DFT results

DD-RSH-CAM run on HfZrO4 (space group P21), Si on Hf's site, an ordered alloy (remark: this charge state isn't settled) finished: distance from the Si atom to its nearest neighbour, O (charge +4) = 1.67 Å, displacement of the Si atom from the lattice site (charge +4) = 0.77 Å, distance from the Si atom to its nearest neighbour, O (charge +2) = 1.66 Å, displacement of the Si atom from the lattice site (charge +2) = 0.57 Å, distance from the Si atom to its nearest neighbour, O (charge 0) = 1.73 Å, displacement of the Si atom from the lattice site (charge 0) = 0.27 Å
r2SCAN+rVV10 run on hydroxylated α-cristobalite SiO2(101) with 4.9 single silanols per nm², reaction O-SiMe3* + O3 → O-SiMe2(CH2-OOOH)* (oxidant's insertion; following O-H* + SiMe3(NMe2) → O-SiMe3* + HNMe2; the grafted Si is bonded to one O of the surface), 1.63 nm² cell finished: zero-point correction to the activation barrier (from the adsorbed state) = -0.17 eV, zero-point correction to the transition-state energy (relative to the separated reactants) = -0.14 eV, zero-point correction to the adsorption energy before reaction = 0.03 eV, zero-point correction to the reaction energy (from the separated reactants to the product) = 0.14 eV
ωB97M(2)//PBE0-D3(BJ) run on gas-phase reaction VMeCl3 → VCl3 + Me finished: bond dissociation enthalpy at 298 K = 189.8 kJ/mol
rev-vdW-DF2 run on an adlayer of atomic H on Al-terminated Al3Ta(110), 1.4 nm² cell (remark: not checked against measurements) finished: mean formation energy per adsorbate (0.7 per nm², against H2(g)) = 0.06 eV, mean formation energy per adsorbate (6.5 per nm², against H2(g)) = -0.13 eV, mean formation energy per adsorbate (8.6 per nm², against H2(g)) = -0.14 eV, mean formation energy per adsorbate (10.8 per nm², against H2(g)) = -0.14 eV, mean formation energy per adsorbate (12.9 per nm², against H2(g)) = -0.14 eV
rev-vdW-DF2 run on an adlayer of C2H5 on Ir(111), 1.03 nm² cell finished: mean formation energy per adsorbate (6.8 per nm², against CH4(g) and H2(g)) = 1.10 eV, mean formation energy per adsorbate (7.8 per nm², against CH4(g) and H2(g)) = 1.30 eV, mean formation energy per adsorbate (8.7 per nm², against CH4(g) and H2(g)) = 1.59 eV
DD-RSH-CAM run on cubic BAs, interstitial nickel atom finished: distance from the Ni atom to its nearest neighbour, B (charge +1) = 2.12 Å
DFT (LDA) run on Pca2₁ ZrO2 with 9.38% Zn on cation sites, compensated by vacancies on 4.69% of O sites, stress-free, one quasi-random Zr29Zn3O61 cell (remark: not checked against measurements) finished: Hill bulk modulus = 207 GPa, Hill shear modulus = 82 GPa
B2GP-PLYP-D3(BJ)//ωB97X-D3(BJ) run on the gas-phase dissociative ionization e⁻ + GeH(vinyl) → Ge(vinyl)⁺ + H + 2 e⁻ (remark: not checked against measurements) finished: thermochemical threshold energy at 0 K = 9.67 eV
optB88-vdW//r2SCAN+rVV10 run on Cu2O(100) model of the Cu native oxide, with 5.6 bridging OH sites per nm², reaction [C2H5O]* + Hf(NMe2)4 → NMe2* + [C2H5O]Hf(NMe2)3 (Hf(NMe2)4 = tetrakis(dimethylamido)hafnium) at a full inhibitor layer of ethanol (bound by EtOH + OH* → C2H5O* + H2O; 5.6 per nm²), less one molecule per cell,, 1.43 nm² cell (remark: not checked against measurements; in the adsorbed product the ligand only bridges to the surface; other bonds change too) finished: reaction energy (from the separated reactants to the adsorbed products) = 0.92 eV
r2SCAN on r2SCAN+rVV10 geometries run on hydroxylated α-Al2O3(0001) slab carrying 15.3 bridging OH groups per square nanometer of surface, adsorbed product of the step O-H* + Zr(NMe2)4 → O-Zr(NMe2)3* + HNMe2, coverage 0.73 per nm² (remark: the product may have lower forms) finished: shift of the vacuum level by the adsorbate (relative to the adsorbate-free surface) = 0.53 eV
r2SCAN+rVV10 run on Ru_2 on single-layer WS2, unreacted with the surface (remark: this method missed its lab check; rests on an intact structure that is metastable against reacting with the surface) finished: energy of the heaped or upright form less the flat-lying form = 0.87 eV
DFT (r2SCAN) run on 4H-SiC, complex of a chlorine-on-carbon substitution and a nitrogen-on-carbon substitution, 4H polytype, charge +2, C1 symmetry, atom: the defect's N, with 3 Si as neighbours finished: single-atom (Einstein) wavenumber (stiffest axis, with all other atoms held) = 779 cm-1, single-atom (Einstein) wavenumber (middle axis, with all other atoms held) = 759 cm-1, single-atom (Einstein) wavenumber (softest axis, with all other atoms held) = 319 cm-1
B3LYP-D4/C-PCM run on second intermediate in the aqueous cleavage of the Si-O bond of Si(OH)3-OGa(OH)2(H2O) (a cluster model of a silicate of Ga) by water, 3 further explicit waters, in pure water, associative path; at this point: adduct finished: Si-O distance (bond to the leaving group) = 1.870 Å
r2SCAN+rVV10 run on Si32C16O48H32 supercell representing OSG (SiCOH) with one CH2 bridge per three oxygen bridges, one H2O molecule, at one cell's bottleneck, centred 1.75 Å from the nearest atom of the undisturbed glass, closest contact H to O 1.89 Å, at the transition state (remark: the glass is a bond-switching model) finished: harmonic wavenumber of the guest with the glass held still (7th highest mode) = 240 cm-1, harmonic wavenumber of the guest with the glass held still (8th highest mode) = 130 cm-1
r2SCAN-D4//ωB97X-D3(BJ) run on gas-phase dissociative ionization e⁻ + Ni(NMe2) → Ni + NMe2⁺ + 2 e⁻ (remark: not checked against measurements; the double hybrid and the other functionals disagree; an electronic state is unsure; a ground state's spin is unsure; the ion is taken intact, though it has a lower isomer) finished: thermochemical threshold energy at 0 K = 10.96 eV
r2SCAN+rVV10 run on SiCl4 adsorbed on AlN(10-10), with one F on each top Al and one H on each top N, coverage 1.08 per nm², intact finished: shortest nonbonded distance from adsorbate Cl to surface H = 2.77 Å, largest change in Si-Cl bond length on adsorption = -0.011 Å